Tetrakis(ethylmethylamido)hafnium adsorbed on amorphous SiO2 with 4.1 OH per nm² (1.45 nm² cell) was studied in rev-vdW-DF2//r2SCAN+rVV10 (remark: not checked against measurements; one patch of a glass that a learned potential made; the slab has a lower form), where its adsorption energy of the intact molecule, negative when bound equals -1.33 eV.